- monoclinic SrAuF₆ in C2/m: r2SCAN mean net atomic charge of Sr from Bader analysis 1.77 e, mean net atomic charge of Au from Bader analysis 1.89 e, mean net atomic charge of F from Bader analysis -0.61 e
- Y5SiS4 in I4/m: r2SCAN mean net atomic charge of Y from Bader analysis 1.75 e, mean net atomic charge of Si from Bader analysis -2.21 e, mean net atomic charge of S from Bader analysis -1.64 e
- monoclinic Ni₂ZrTe₃ in P2₁/m: r2SCAN+rVV10 mean net atomic charge of Ni from Bader analysis -0.14 e, mean net atomic charge of Zr from Bader analysis 1.65 e, mean net atomic charge of Te from Bader analysis -0.45 e
- rhombohedral EuMn(CO₃)₂ in R3̄: r2SCAN+U mean net atomic charge of Eu from Bader analysis 1.70 e, mean net atomic charge of Mn from Bader analysis 1.62 e, mean net atomic charge of C from Bader analysis 2.35 e, mean net atomic charge of O from Bader analysis -1.34 e
- Ni3BAs in C2/m: r2SCAN mean net atomic charge of Ni from Bader analysis 0.12 e, mean net atomic charge of B from Bader analysis -0.20 e, mean net atomic charge of As from Bader analysis -0.17 e
- BiAlS3 in P21/c: r2SCAN+rVV10 mean net atomic charge of Bi from Bader analysis 1.38 e, mean net atomic charge of Al from Bader analysis 2.35 e, mean net atomic charge of S from Bader analysis -1.24 e
- orthorhombic K₅As₃O₁₀ in P2₁2₁2₁: r2SCAN mean net atomic charge of K from Bader analysis 0.87 e, mean net atomic charge of As from Bader analysis 2.75 e, mean net atomic charge of O from Bader analysis -1.26 e
- triclinic C₂₃H₁₄Br₂O in P1̄: r2SCAN+rVV10 mean net atomic charge of C from Bader analysis 0.02 e, mean net atomic charge of H from Bader analysis 0.07 e, mean net atomic charge of O from Bader analysis -1.17 e, mean net atomic charge of Br from Bader analysis -0.09 e
- orthorhombic MnSiON in Pca2₁: r2SCAN mean net atomic charge of Mn from Bader analysis 1.43 e, mean net atomic charge of Si from Bader analysis 2.14 e, mean net atomic charge of O from Bader analysis -1.67 e, mean net atomic charge of N from Bader analysis -1.90 e
- monoclinic CoNi₂Ir₈ in C2/m: r2SCAN mean net atomic charge of Co from Bader analysis 0.58 e, mean net atomic charge of Ni from Bader analysis 0.31 e, mean net atomic charge of Ir from Bader analysis -0.15 e
- rhombohedral Sc₃Rh₄Al in R3̄m: r2SCAN mean net atomic charge of Sc from Bader analysis 1.58 e, mean net atomic charge of Rh from Bader analysis -1.57 e, mean net atomic charge of Al from Bader analysis 1.54 e
- tetragonal NaAg₂BiO₄ in P4/nmm: r2SCAN mean net atomic charge of Na from Bader analysis 0.88 e, mean net atomic charge of Ag from Bader analysis 0.88 e, mean net atomic charge of Bi from Bader analysis 1.75 e, mean net atomic charge of O from Bader analysis -1.10 e
- tetragonal Sr₂Rh₃CuSb₄ in P4̄m2: r2SCAN mean net atomic charge of Sr from Bader analysis 1.42 e, mean net atomic charge of Rh from Bader analysis -0.82 e, mean net atomic charge of Cu from Bader analysis -0.07 e, mean net atomic charge of Sb from Bader analysis -0.07 e
- orthorhombic potassium tetrathiovanadate(V) in Pnma: r2SCAN+rVV10 mean net atomic charge of K from Bader analysis 0.83 e, mean net atomic charge of V from Bader analysis 1.61 e, mean net atomic charge of S from Bader analysis -1.02 e
- La8Bi3SbTe4 in R-3m: r2SCAN+rVV10 mean net atomic charge of La from Bader analysis 1.54 e, mean net atomic charge of Bi from Bader analysis -1.63 e, mean net atomic charge of Sb from Bader analysis -1.73 e, mean net atomic charge of Te from Bader analysis -1.42 e
- triclinic K₃TcO₂(CN)₄ in P1̄: r2SCAN mean net atomic charge of K from Bader analysis 0.89 e, mean net atomic charge of Tc from Bader analysis 2.05 e, mean net atomic charge of C from Bader analysis 0.76 e, mean net atomic charge of O from Bader analysis -0.93 e, mean net atomic charge of N from Bader analysis -1.48 e
- orthorhombic CrFe₃ in Immm: r2SCAN mean net atomic charge of Cr from Bader analysis 0.43 e, mean net atomic charge of Fe from Bader analysis -0.14 e
- monoclinic CH₆N₈O₅ in P2₁/m: r2SCAN+rVV10 mean net atomic charge of C from Bader analysis 1.83 e, mean net atomic charge of H from Bader analysis 0.55 e, mean net atomic charge of O from Bader analysis -0.65 e, mean net atomic charge of N from Bader analysis -0.23 e
- YScPd2 in P4/mmm: r2SCAN mean net atomic charge of Y from Bader analysis 1.63 e, mean net atomic charge of Sc from Bader analysis 1.60 e, mean net atomic charge of Pd from Bader analysis -1.62 e
- Ti6IrAl in Amm2: r2SCAN mean net atomic charge of Ti from Bader analysis 0.67 e, mean net atomic charge of Ir from Bader analysis -2.95 e, mean net atomic charge of Al from Bader analysis -1.09 e
- Li3TbHo2Se6 in C2/m: r2SCAN mean net atomic charge of Li from Bader analysis 0.91 e, mean net atomic charge of Tb from Bader analysis 1.88 e, mean net atomic charge of Ho from Bader analysis 1.89 e, mean net atomic charge of Se from Bader analysis -1.40 e
- orthorhombic YNi₅Al in Pnma: r2SCAN mean net atomic charge of Y from Bader analysis 1.67 e, mean net atomic charge of Ni from Bader analysis -0.64 e, mean net atomic charge of Al from Bader analysis 1.54 e
- Ti5Si2As in I4/mcm: r2SCAN mean net atomic charge of Ti from Bader analysis 1.05 e, mean net atomic charge of Si from Bader analysis -1.70 e, mean net atomic charge of As from Bader analysis -1.85 e
- monoclinic K₃Cd₂SbO₆ in C2/m: r2SCAN mean net atomic charge of K from Bader analysis 0.82 e, mean net atomic charge of Cd from Bader analysis 1.25 e, mean net atomic charge of Sb from Bader analysis 2.93 e, mean net atomic charge of O from Bader analysis -1.32 e
- orthorhombic TiFe₅Co₆ in Cmmm: r2SCAN mean net atomic charge of Ti from Bader analysis 1.37 e, mean net atomic charge of Fe from Bader analysis 0.23 e, mean net atomic charge of Co from Bader analysis -0.42 e
- Al2SiO4F2 in Pnma: r2SCAN mean net atomic charge of Al from Bader analysis 2.62 e, mean net atomic charge of Si from Bader analysis 3.33 e, mean net atomic charge of O from Bader analysis -1.69 e, mean net atomic charge of F from Bader analysis -0.91 e
- orthorhombic Sr₅Bi₂Sb₂ in Cmce: r2SCAN+rVV10 mean net atomic charge of Sr from Bader analysis 1.37 e, mean net atomic charge of Bi from Bader analysis -1.97 e, mean net atomic charge of Sb from Bader analysis -1.45 e
- monoclinic VRuP in P2₁/m: r2SCAN mean net atomic charge of V from Bader analysis 1.20 e, mean net atomic charge of Ru from Bader analysis -0.38 e, mean net atomic charge of P from Bader analysis -0.82 e
- TiRuF6 in R-3: r2SCAN+U mean net atomic charge of Ti from Bader analysis 2.51 e, mean net atomic charge of Ru from Bader analysis 1.54 e, mean net atomic charge of F from Bader analysis -0.67 e
- triclinic CaBi₂F₁₂ in P1̄: r2SCAN+rVV10 mean net atomic charge of Ca from Bader analysis 1.72 e, mean net atomic charge of Bi from Bader analysis 3.02 e, mean net atomic charge of F from Bader analysis -0.65 e
- tetragonal Sc₃Pd₁₂Zn in P4/mmm: r2SCAN mean net atomic charge of Sc from Bader analysis 1.66 e, mean net atomic charge of Pd from Bader analysis -0.46 e, mean net atomic charge of Zn from Bader analysis 0.55 e
- BaSr3 in R-3m: r2SCAN mean net atomic charge of Ba from Bader analysis 0.26 e, mean net atomic charge of Sr from Bader analysis -0.09 e